DFT results

## amorphous InGaZnO4 with a low mass density of 5.24 g cm⁻³, O atom (bonded to 1 Ga and 2 Zn; 3.48 Å from the defect) at an O vacancy (charge +2; the missing O was bonded to 1 In and 3 Zn; nearest metals In at 2.2 Å, Zn at 2.3 Å, Zn at 2.4 Å, Zn at 2.5 Å and Ga at 3.6 Å)
LAK on r2SCAN geometries results
remark: such values missed their lab check; a learned potential made the glass; includes a lasting rearrangement of the glass
¹⁷O quadrupolar coupling constant C_Q: 4.35 MHz

## Ta(110) (clean surface), ordered monolayer of the carboxylic acid C9H18O2 (R-COOH → RCOO* + ½ H2, R = octyl)
BEEF-vdW on rev-vdW-DF2 geometries results
remark: this kind of calculation missed its lab check; at one density or more, a carboxylate has bent over, and binds through its carbon too
SAM packing density with the lowest energy per adsorbate (3.72 vs 4.35 vs 5.21): 3.72 molecules/nm²

## breaking of the Ge-O bond in a cluster model of GeO2, GeF3-OGe(OH)3, on reaction with F⁻ in the aqueous phase, with 3 extra explicit water molecules and 1 M etchant, via an associative route
PBE0-D3(BJ)/SMD//B3LYP-D4 results
remark: this method missed its lab check; the change with temperature is unreliable
decadic logarithm of the Eyring–Polanyi rate per bond in s⁻¹ at 80 °C with etchant at 1 mol dm⁻³: 7.9

## Ru(Me-amd)2(CO) adsorbed on Ru(0001), Me-amd: N,N'-dimethylacetamidinate
rev-vdW-DF2 results
remark: this method missed its lab check
formation energy (reference states: Ru(s), CH4(g), NH3(g), H2O(g), H2(g)): 7.37 eV